Computed values

hexagonal ruthenium (Ru) (#194), random substitution of ruthenium by niobium, N_defects/N_sites = 3.1/100 / GGA-PBEsol / typical nearest-neighbour Nb–Nb separation: 3.72 Å / typical nearest-neighbor distance from Nb to Ru: 2.66 Å / typical nearest-neighbour Ru–Ru separation: 2.62 Å